bare Mo(110), reaction MoCl5 → MoCl4* + Cl* at a full inhibitor layer of thiophene (bound by thiophene → C4H4S*; 2.6 per nm²), less one molecule per cell,, 1.54 nm² cell
functional: r²SCAN+rVV10
remark: not checked against measurements
reaction energy (from the separated reactants to the adsorbed products): -7.11 eV

amorphous Si3N4 with 4.3 NH2 and 4.3 NH per nm², reaction N-H* + MoCl5 → N-MoCl4* + HCl at a full inhibitor layer of benzotriazole (bound by benzotriazole + NH2* → C6H4N3* + NH3; 3.4 per nm²), 1.16 nm² cell
functional: r²SCAN+rVV10
remark: not checked against measurements; its edge-sharing tetrahedra may be unusually reactive; one patch of a glass that a learned potential made; other bonds change too; the slab has a lower form
reaction energy (from the separated reactants to the separated products): 0.81 eV

a-SiO2 slab with 4.1 surface OH per nm², reaction Ru(C6H6)(chd) → Ru(C6H6)* + chd (Ru(C6H6)(chd) = (benzene)(1,3-cyclohexadiene)ruthenium) at a full inhibitor layer of (dimethylamino)trimethylsilane (bound by SiMe3(NMe2) + H* → SiC3H9* + C2H7N; 2.8 per nm²), less one molecule per cell,, 1.45 nm² supercell
functional: ωB97M-V//r²SCAN+rVV10
remark: not checked against measurements; one patch of a glass that a learned potential made; the slab has a lower form
reaction energy (from the separated reactants to the separated products): 2.96 eV

elementary step CHNC* + * → CH* + CN* on Ni(111)
functional: RPBE//rev-vdW-DF2
remark: not checked against measurements
reaction energy (each species adsorbed separately): -0.67 eV

amorphous Zr2Al2O7, reaction Zr-O + H2O → Zr-OH + H-O of one molecule with one Zr-O bond, at one 2.23 Å bond picked for a low transition state, with the attacked Zr bonded to 7 O, and the leaving O to 3 Zr at angles of 87° and 146° to the bond
functional: PBE0-D3(BJ) on r²SCAN+rVV10 geometries
remark: the same calculation in r2SCAN+rVV10 missed its lab check on reaction energies; a learned potential made the glass; other bonds change too; the search is unsure in glasses with a metal; the molecule falls apart with no barrier
reaction energy (from the free gas and the empty glass, negative if favourable): -0.87 eV

Ta (110) surface, no adsorbates, etch step XeF2(g) → F (on 3 Ta) + XeF (on 3 Ta) (XeF2 breaking its Xe-F bond), 1.23 nm² surface cell
functional: rev-vdW-DF2//r²SCAN+rVV10
remark: not checked against measurements
reaction energy (from the separated reactants to the product): -4.14 eV

reaction SiC* → C* + Si* on Co/Si-terminated CoSi(100)
functional: optB88-vdW//rev-vdW-DF2
remark: not checked against measurements; the surface itself rearranges
reaction energy (each species adsorbed separately): 0.63 eV

bare Cu(111) slab, reaction IiPr → C9H15N2* + H* (by C-H scission; IiPr = 1,3-diisopropylimidazol-2-ylidene), 1.48 nm² supercell
functional: optB88-vdW//r²SCAN+rVV10
remark: not checked against measurements
reaction energy (from the separated reactants to the adsorbed products, with the surface annealed): -1.25 eV

O-terminated TiN(111) with 1 ML O on the sites of the next N layer and H on 1/3 of the O atoms, reaction OH* + Hacac → acac* + H2O (Hacac = acetylacetone (enol)), 0.93 nm² supercell
functional: RPBE//r²SCAN+rVV10
remark: not checked against measurements
reaction energy (from the separated reactants to the adsorbed products): 1.39 eV
reaction energy (from the separated reactants to the separated products): 1.75 eV
desorption energy of the gaseous product: 0.37 eV

reaction Me-amd* + O* → CH3NC(CH2)NCH3* + OH* on Ru(10-11), Me-amd: N,N'-dimethylacetamidinate
functional: RPBE//rev-vdW-DF2
remark: not checked against measurements
reaction energy (each species adsorbed separately): 0.63 eV

CH3N(CH)CH2* → CH3N(C)CH2* + H* on Ir(111)
functional: r²SCAN+rVV10//rev-vdW-DF2
remark: not checked against measurements
reaction energy (each species adsorbed separately): -0.03 eV

unrelaxed (coherent) Si0.5Ge0.5(001)-(2×1) layer with the in-plane lattice of Si, −2.0% strain, H-terminated surface, reaction H* + H* → H2(g) (recombinative desorption) at neighbouring atoms of two dimers in one row (Ge-H and Ge-H), 2.36 nm² surface cell
functional: rev-vdW-DF2//r²SCAN+rVV10
remark: not checked against measurements; its electronic state is in doubt; one random arrangement of the alloy
reaction energy (to the adsorbed products, before desorption): 1.43 eV
desorption energy of the gaseous product: 0.13 eV

surface reaction PtF6(ads) + SiI3(ads) → PtF5(ads) + SiFI3(ads) on Si-terminated PtSi(011) (lattice parameters b < a < c)
functional: rev-vdW-DF2
remark: this method puts whole depositions too far uphill; a pose with a barely broken bond is lower
reaction energy (each species adsorbed separately): -1.01 eV

reaction cyclo[CH(SiH3)CHCHCHCH]* → (Cp)* + SiH3* on Sc/Si-terminated ScSi(010) (axes c < a < b)
functional: r²SCAN+rVV10//rev-vdW-DF2
remark: not checked against measurements; the program warned about an electronic state
reaction energy (each species adsorbed separately): -0.84 eV

formation of 2 OH* from H2O* and O* on the Si-terminated (110) facet of Mo5Si3
functional: r²SCAN+rVV10//rev-vdW-DF2
remark: not checked against measurements
reaction energy (each species adsorbed separately): -0.39 eV

adsorbate-free GaP(110), reaction Bi (adatom) + P (top layer) → Bi (top layer) + P (adatom) (an adatom's exchange into the top layer), 1.25 nm² surface cell
functional: RPBE//r²SCAN+rVV10
remark: not checked against measurements
reaction energy: 1.10 eV
reaction energy (to the product, at the best site found): 1.05 eV